DFT results

Zn2Hg2SSeTe2 (Fmm2); MS2 (remark: doubtful: it includes the strain energy of another functional's geometry); Hg4SSeTe2–Zn4SSeTe2 mixing energy (I-42m endmembers as reference) 14.55 meV per atom